Computed values

| Compound | System | Theory | Remark | Result |
|---|---|---|---|---|
| non-crystalline SiO2 with 4.1 surface OH groups per square nanometer | HfCl4 adsorbed on a full inhibitor layer of butanoic acid (bound by nPrCOOH + OH* → C4H7O2* + H2O; 3.4 per nm²), less one molecule per cell,, 1.45 nm² supercell | transition-state theory on ωB97M-V//r²SCAN+rVV10 | not checked against measurements; one patch of a glass that a learned potential made; the slab has a lower form; with estimated vibrations | Arrhenius activation energy of molecular desorption (250 °C) 2.03 eV; log10 of the rate constant of molecular desorption in s⁻¹ (150 °C) -6.2; log10 of the rate constant of molecular desorption in s⁻¹ (250 °C) -1.6; log10 of the rate constant of molecular desorption in s⁻¹ (350 °C) 1.6 |
| Ru(0001) (clean surface) | (cyclopentadienyl)trimethoxohafnium adsorbed, 1.01 nm² supercell | transition-state theory on r²SCAN+rVV10 | - | Arrhenius activation energy of molecular desorption (250 °C) 2.95 eV; log10 of the prefactor of molecular desorption in s⁻¹ (250 °C) 22.9; log10 of the rate constant of molecular desorption in s⁻¹ (150 °C) -12.2; log10 of the rate constant of molecular desorption in s⁻¹ (250 °C) -5.5; log10 of the rate constant of molecular desorption in s⁻¹ (350 °C) -1.0; log10 of the rate constant of molecular desorption in s⁻¹ (450 °C) 2.3 |
| non-crystalline HfO2 with 6.7 surface OH groups per square nanometer | (cyclopentadienyl)tris(dimethylamido)hafnium adsorbed on a full inhibitor layer of trichloro(propyl)silane (bound by Si(nPr)Cl3 + H* → SiC3H7Cl2* + HCl; 2.5 per nm²), less one molecule per cell,, 1.19 nm² supercell | transition-state theory on optB88-vdW//r²SCAN+rVV10 | not checked against measurements; one patch of a glass that a learned potential made; with estimated vibrations | Arrhenius activation energy of molecular desorption (250 °C) 1.30 eV; log10 of the rate constant of molecular desorption in s⁻¹ (150 °C) 3.6; log10 of the rate constant of molecular desorption in s⁻¹ (250 °C) 6.6; log10 of the rate constant of molecular desorption in s⁻¹ (350 °C) 8.6 |
| non-crystalline Si3N4 with 4.3 surface NH2 and 4.3 surface NH per square nanometer | bis(tert-butylimido)bis(dimethylamido)molybdenum adsorbed on a full inhibitor layer of butanal (bound by butanal → C4H8O*; 0.9 per nm²), 1.16 nm² supercell | transition-state theory on ωB97M-V//r²SCAN+rVV10 | not checked against measurements; crowded by its periodic images; one patch of a glass that a learned potential made; the slab has a lower form; with estimated vibrations | Arrhenius activation energy of molecular desorption (250 °C) 1.29 eV; log10 of the rate constant of molecular desorption in s⁻¹ (150 °C) 4.4; log10 of the rate constant of molecular desorption in s⁻¹ (250 °C) 7.3; log10 of the rate constant of molecular desorption in s⁻¹ (350 °C) 9.3 |